Simulation summary

1. Ti3VMo(010) surface [P21/m, monoclinic]: r2SCAN meta-GGA surface energy per unit area 2.25 J m-2
2. Li2RuO3 [C2/m, monoclinic]: r2SCAN meta-GGA bulk modulus B 130 GPa
3. AgGa7Al8Sb16 [P1]: HSEsol formation energy per atom -0.18 eV/atom
4. La2ScGaO6 [P21/c, monoclinic]: HSE06 hybrid DFT theoretical band-gap energy 6.15 eV